## LiBiSn2O6 (R3), at 6 GPa
DFT (PBE) results
hole effective mass mh* harmonically averaged over directions: 1.548 m₀

## N8Si5Zr (Pm)
GFN1-xTB (tight binding) results
calculated minimum direct energy gap: 1.600 eV